DFT results

Formula  Symmetry  lab value  Functional  Result
monoclinic CrS  -  ordered moment 3.4 μB (for Cr, 77 K)  GGA-PBEsol  Cr spin moment 1.85 μ_B
Cr2AlC MAX phase  P63/mmc  -  revPBE+D3  Cr spin moment 0.49 μ_B; C spin moment 0.02 μ_B